Calculated properties

Pr7UN8 in Fm-3m by r²SCAN+rVV10 -> shear modulus 98 GPa, Young's modulus 243 GPa
gadolinium indate in Pnma by r2SCAN meta-GGA -> formation energy -2.77 eV per atom